compound; symmetry; case; theory; result
Cu2In2SeSTe2; C2; -; DFT (r2SCAN); lowest optical phonon frequency at Γ (imaginary shown as negative) 55.89 cm-1
LaMgNi2P2; P-3m1, No. 164; (11-20) biaxial strain, ε = -0.5%; hybrid DFT (HSE06); lowest optical phonon frequency at Γ (imaginary shown as negative) 118.6 cm-1
BaCdPb; P63/mmc, No. 194; -; DFT (r2SCAN); lowest optical phonon frequency at Γ (imaginary shown as negative) -27.70 cm-1
CCuV2; R-3m, No. 166; -; DFT (PBEsol); "lowest optical phonon frequency at Γ (imaginary shown as negative) 103.0 cm-1; ρab (phonon-limited, 300 K) 29.19 μΩ-cm; phonon-limited resistivity along the c axis at 300 K 33.35 μΩ-cm; λ 0.483; electron mean free path λ (300 K) 3.484 nm"